When B1 potassium iodide (under an applied pressure of 3 GPa) is calculated with GGA-PBEsol, the B0 is 26 GPa. In the lab, KI (NaCl structure, Fm-3m) at ambient pressure shows a bulk modulus of 12.2 GPa (298 K, from single-crystal elastic constants). We ran GGA-PBEsol on hexagonal AuBaAs (P6₃/mmc) and found that its B0 is 60 GPa.